Simulation summary

DFT-r2SCAN predicts that a Ga atom (bonded to 4 O at 1.80 to 1.88 Å) (the lower in coupling of 2 such) in amorphous In-Ga-O with In:Ga = 1:5 (pristine structure from quench run 7) (remark: such values missed their lab check; a learned potential made the glass) has a ⁷¹Ga quadrupole coupling C_Q (eQV_zz/h) of -20.0 MHz and a quadrupolar asymmetry parameter ηQ of 0.41. DFT-r2SCAN gives a Ga atom (bonded to 4 O at 1.83 to 1.87 Å) (the lower in coupling of 2 such) in amorphous In-Ga-O with In:Ga = 1:2 (pristine structure from quench run 7) (remark: such values missed their lab check; a learned potential made the glass) a ⁷¹Ga quadrupole coupling C_Q (eQV_zz/h) of 10.4 MHz and a quadrupolar asymmetry parameter ηQ of 0.84. DFT-r2SCAN predicts that a Ga atom (neighbours O at 1.83, 1.88 and 1.89 Å; H at 1.64 Å; nearest metal In at 3.08 Å; 1.64 Å from the defect) at an O vacancy holding two H (charge +2; as one H on metal and a hydroxyl; the missing O was bonded to 2 In and 2 Ga; nearest metals Ga at 1.7 Å, In at 2.3 Å, In at 2.4 Å, Ga at 2.6 Å and In at 3.5 Å) in amorphous phase of In-Ga-Zn-O with 3:2:1 cation stoichiometry (remark: such values missed their lab check; a learned potential made the glass) has a ⁷¹Ga quadrupole coupling C_Q (eQV_zz/h) of -17.9 MHz and a quadrupolar asymmetry parameter ηQ of 0.60. LAK on r2SCAN geometries gives a Ga atom (bonded to 4 O; 3.23 Å from the defect) at an O vacancy (charge +2; the missing O was bonded to 2 Ga and 2 Zn; nearest metals Ga at 2.2 Å, Zn at 2.4 Å, Ga at 2.4 Å, Zn at 2.7 Å and Zn at 2.8 Å) in amorphous Ga-Zn-O with Ga:Zn = 2:1 (remark: such values missed their lab check; a learned potential made the glass) a ⁷¹Ga quadrupole coupling C_Q (eQV_zz/h) of 16.9 MHz. DFT-r2SCAN gives a Ga atom (bonded to 4 O; 3.84 Å from the defect) at an O vacancy with one H 2.9 Å away (charge -1; as H on metal; the missing O was bonded to 3 Ga; the metals nearest to the vacant site are Ga at 1.5 Å, Ga at 1.6 Å, Ga at 2.1 Å, Ga at 3.1 Å and Ga at 3.5 Å) in amorphous Ga-Zn-O with Ga:Zn = 5:1 (remark: such values missed their lab check; a learned potential made the glass; metals trap two of the electrons) a ⁷¹Ga quadrupole coupling C_Q (eQV_zz/h) of -17.4 MHz and a quadrupolar asymmetry parameter ηQ of 0.22. LAK on r2SCAN geometries predicts that a Ga atom (bonded to 4 O; 2.28 Å from the defect) at an O vacancy (charge +2; the missing O was bonded to 3 Ga; nearest metals Ga at 1.7 Å, Ga at 2.3 Å, Ga at 2.3 Å, Ga at 3.4 Å and Ga at 3.6 Å) in amorphous phase of In-Ga-Zn-O with 1:4:1 cation stoichiometry (remark: such values missed their lab check; a learned potential made the glass) has a ⁷¹Ga quadrupole coupling C_Q (eQV_zz/h) of 28.3 MHz. DFT-r2SCAN predicts that a Ga atom (bonded to 6 O; to 5 O without the defect; 2.58 Å from the defect) at an O vacancy holding two H (charge +2; as one H on metal and a hydroxyl; the missing O was bonded to 2 In and 1 Ga; nearest metals Ga at 1.9 Å, In at 2.2 Å, In at 2.2 Å, In at 3.4 Å and In at 3.7 Å) in amorphous In-Ga-O with In:Ga = 2:1 (remark: such values missed their lab check; a learned potential made the glass) has a ⁷¹Ga quadrupole coupling C_Q (eQV_zz/h) of 24.4 MHz and a quadrupolar asymmetry parameter ηQ of 0.16. HSE06 on r2SCAN geometries predicts that a Ga atom (bonded to 4 O; 2.95 Å from the defect) at an O vacancy with one H 2.6 Å away (charge -1; as H on metal; the missing O was bonded to 3 In; the metals nearest to the vacant site are In at 1.6 Å, In at 2.2 Å, In at 2.5 Å, In at 2.8 Å and Ga at 3.0 Å) in amorphous In-Ga oxide (In:Ga = 3:1) (remark: such values missed their lab check; a learned potential made the glass; it may ionize in a larger cell; metals trap two of the electrons, and in HSE06 such forms are almost never as stable as charge +1; the sign means little, as η is near 1) has a ⁷¹Ga quadrupole coupling C_Q (eQV_zz/h) of 9.3 MHz. DFT-r2SCAN gives a Ga atom (neighbours O at 1.80, 1.87, 1.89 and 1.89 Å; nearest metal Zn at 2.96 Å; 3.85 Å from the defect) at interstitial H (charge +1; as a hydroxyl; nearest metals Zn at 2.4 Å, Zn at 2.5 Å, Ga at 2.6 Å, Zn at 2.7 Å and Ga at 3.4 Å) in amorphous Ga-Zn-O with Ga:Zn = 1:2 (remark: such values missed their lab check; a learned potential made the glass; includes a lasting rearrangement of the glass) a ⁷¹Ga quadrupole coupling C_Q (eQV_zz/h) of -11.9 MHz and a quadrupolar asymmetry parameter ηQ of 0.86. HSE06 on r2SCAN geometries predicts that a Ga atom (bonded to 5 O; 3.81 Å from the defect) at an O vacancy holding two H (charge 0; as two H on metals; the missing O was bonded to 1 In and 2 Ga; nearest metals Ga at 1.8 Å, In at 2.2 Å, Ga at 2.4 Å, Ga at 3.4 Å and Ga at 3.8 Å) in amorphous phase of In-Ga-Zn-O with 2:3:1 cation stoichiometry (remark: such values missed their lab check; a learned potential made the glass) has a ⁷¹Ga quadrupole coupling C_Q (eQV_zz/h) of -35.7 MHz. HSE06 on r2SCAN geometries predicts that a Ga atom (bonded to 4 O at 1.79 to 1.88 Å) in amorphous Ga-Zn-O with Ga:Zn = 1:1 (pristine structure from quench run 4) (remark: such values missed their lab check; a learned potential made the glass) has a ⁷¹Ga quadrupole coupling C_Q (eQV_zz/h) of 15.5 MHz. HSE06 on r2SCAN geometries predicts that a Ga atom (bonded to 4 O; 3.72 Å from the defect) at an O vacancy holding one H (charge -1; as H on metal; the missing O was bonded to 1 Ga and 2 Zn; nearest metals Ga at 1.6 Å, Zn at 1.7 Å, Zn at 2.3 Å, Zn at 3.1 Å and Zn at 3.2 Å) in amorphous In-Ga-Zn oxide (In:Ga:Zn = 1:1:4) (remark: such values missed their lab check; a learned potential made the glass; metals trap two of the electrons, and in HSE06 such forms are almost never as stable as charge +1) has a ⁷¹Ga quadrupole coupling C_Q (eQV_zz/h) of 12.2 MHz. HSE06 on r2SCAN geometries predicts that a Ga atom (bonded to 4 O; to 5 O without the defect; 2.38 Å from the defect) at an O vacancy (charge +2; the missing O was bonded to 3 Ga; nearest metals Ga at 1.9 Å, Ga at 2.4 Å, Ga at 2.7 Å, Ga at 3.0 Å and Ga at 3.2 Å) in amorphous Ga2O3 (remark: such values missed their lab check; a learned potential made the glass) has a ⁷¹Ga quadrupole coupling C_Q (eQV_zz/h) of -14.4 MHz. LAK on r2SCAN geometries gives a Ga atom (bonded to 4 O; 3.99 Å from the defect) at an O vacancy holding one H (charge -1; as H on metal; the missing O was bonded to 1 Ga and 3 Zn; nearest metals Ga at 1.7 Å, Zn at 1.8 Å, Zn at 2.3 Å, Zn at 2.6 Å and Zn at 3.1 Å) in amorphous Ga-Zn-O with Ga:Zn = 1:5 (remark: such values missed their lab check; a learned potential made the glass; it may ionize in a larger cell; metals trap two of the electrons, and in HSE06 such forms are almost never as stable as charge +1) a ⁷¹Ga quadrupole coupling C_Q (eQV_zz/h) of -13.4 MHz. LAK on r2SCAN geometries predicts that a Ga atom (bonded to 5 O; 3.69 Å from the defect) at an O vacancy holding one H (charge +1; as H on metal; the missing O was bonded to 3 Ga; nearest metals Ga at 1.7 Å, Ga at 2.0 Å, Ga at 2.3 Å, Ga at 3.3 Å and In at 3.5 Å) in amorphous In-Ga-O with In:Ga = 1:1 (remark: such values missed their lab check; a learned potential made the glass) has a ⁷¹Ga quadrupole coupling C_Q (eQV_zz/h) of -24.5 MHz. DFT-r2SCAN predicts that a Ga atom (with a share of the trapped electrons; neighbours O at 1.95, 1.98, 2.05 and 2.15 Å; nearest metal Zn at 2.75 Å; 1.56 Å from the defect) at an O vacancy with one H 3.0 Å away (charge -1; as H on metal; the missing O was bonded to 1 Ga and 2 Zn; the metals nearest to the vacant site are Ga at 1.6 Å, Zn at 1.7 Å, Zn at 2.0 Å, Zn at 3.0 Å and Zn at 3.2 Å) in amorphous phase of In-Ga-Zn-O with 5:1:3 cation stoichiometry (remark: such values missed their lab check; a learned potential made the glass; it may ionize in a larger cell; metals trap two of the electrons, and in HSE06 such forms are almost never as stable as charge +1) has a ⁷¹Ga quadrupole coupling C_Q (eQV_zz/h) of -15.2 MHz and a quadrupolar asymmetry parameter ηQ of 0.20. DFT-r2SCAN gives a Ga atom (bonded to 5 O; 2.64 Å from the defect) at interstitial H (charge -1; as H on metal; nearest metals Ga at 1.5 Å, Ga at 2.6 Å, Ga at 2.8 Å, Ga at 3.4 Å and Zn at 3.4 Å) in amorphous phase of In-Ga-Zn-O with 1:2:1 cation stoichiometry (remark: such values missed their lab check; a learned potential made the glass; usually not the lowest form at this charge; includes a lasting rearrangement of the glass) a ⁷¹Ga quadrupole coupling C_Q (eQV_zz/h) of -24.4 MHz and a quadrupolar asymmetry parameter ηQ of 0.14. LAK on r2SCAN geometries predicts that a Ga atom (bonded to 4 O; 2.69 Å from the defect) at an O vacancy with one H 3.0 Å away (charge -1; as H on metal; the missing O was bonded to 1 In, 1 Ga and 1 Zn; the metals nearest to the vacant site are Zn at 1.6 Å, In at 2.0 Å, Ga at 2.5 Å, Zn at 3.1 Å and Zn at 3.5 Å) in amorphous InGaZnO4 cooled from the melt at 270 K/ps (remark: such values missed their lab check; a learned potential made the glass; it may ionize in a larger cell; metals trap two of the electrons, and in HSE06 such forms are almost never as stable as charge +1; includes a lasting rearrangement of the glass) has a ⁷¹Ga quadrupole coupling C_Q (eQV_zz/h) of -15.8 MHz.